At the DFT (r2SCAN) level, Al3Ba10Ge7 [P63/mcm] shows a Fermi-level DOS projected onto Ba 5d orbitals (per eV per Ba atom) of 0.28, a Fermi-level DOS projected onto Al 3p orbitals (per eV per Al atom) of 0.26, a Fermi-level DOS projected onto Ge 4s orbitals (per eV per Ge atom) of 0.004 and a Fermi-level DOS projected onto Ge 4p orbitals (per eV per Ge atom) of 0.12.
At the DFT (r2SCAN) level, Au2MgSr8 [C2/m] shows a Fermi-level DOS projected onto Sr 4d orbitals (per eV per Sr atom) of 0.86 and a Fermi-level DOS projected onto Au 5d orbitals (per eV per Au atom) of 0.042.
According to DFT (r2SCAN), CrRh3Ir12 [P4/mmm] has a Fermi-level DOS projected onto Cr 3d orbitals (per eV per Cr atom) of 0.68, a Fermi-level DOS projected onto Rh 4d orbitals (per eV per Rh atom) of 0.89 and a Fermi-level DOS projected onto Ir 5d orbitals (per eV per Ir atom) of 0.82.
According to DFT (r2SCAN), AgO6Pb2Te [R3] has a Fermi-level DOS projected onto Ag 4d orbitals (per eV per Ag atom) of 0.16, a Fermi-level DOS projected onto Pb 6s orbitals (per eV per Pb atom) of 0.12, a Fermi-level DOS projected onto Pb 6p orbitals (per eV per Pb atom) of 0.008, a Fermi-level DOS projected onto Te 5s orbitals (per eV per Te atom) of 0.001, a Fermi-level DOS projected onto Te 5p orbitals (per eV per Te atom) of 0.002 and a Fermi-level DOS projected onto O 2p orbitals (per eV per O atom) of 0.11.